Calculated properties

CdGa2La2Zn2 in C2/m | BEEF-vdW (remark: doubtful: it includes the strain energy of another functional's geometry) | energy of mixing from La2Zn3Ga2 and La2Cd3Ga2 in the C2/m structure: -24.39 meV/atom